* NbRu3Ta2 (P4/mmm, No. 123): DFT-PBE density of states within about 0.2 eV of the Fermi energy 0.744 states/eV per atom
* Ti2CN (R-3m): DFT (LDA) density of states within about 0.2 eV of the Fermi energy 0.323 states/eV per atom, average Fermi velocity 6.118 10⁵ m/s